HSE06+D3(BJ) predicts that C5H5N3O [P-1, No. 2] (at 2 GPa) (remark: without LO-TO splitting) has a highest-frequency Γ mode without LO–TO splitting of 3628 cm^-1. PET-OMAD-S (machine-learned potential) predicts that K2InYI6 [R3, No. 146] (remark: without LO-TO splitting) has a highest-frequency Γ mode without LO–TO splitting of 148 cm^-1. PET-OMAD-S (machine-learned potential) gives Zr3In2S6 [C2/m, No. 12] (remark: without LO-TO splitting) a highest-frequency Γ mode without LO–TO splitting of 330 cm^-1. r2SCAN predicts that ordered Al0.5Ga0.5 [R-3m, No. 166] (remark: without LO-TO splitting) has a highest-frequency Γ mode without LO–TO splitting of 271 cm^-1.